DFT results

- ZrZnCs<sub>2</sub>Se<sub>4</sub> (Fddd), temperature: 300: Boltzmann equation in the hybrid HSE06 average κ<sub>L</sub> at 300 K (HSE06, BTE) 0.458 W/mK, smallest principal value of the HSE06 BTE lattice thermal conductivity tensor at 300 K 0.16 W/mK, κ<sub>L</sub>,max/κ<sub>L</sub>,min at 300 K (HSE06, BTE) 6.23, mean frequency-normalised phonon linewidth at 300 K from HSE06 Boltzmann transport 6.97 %, relative coherence contribution to the lattice thermal conductivity at 300 K (BTE, HSE06) 20.42 %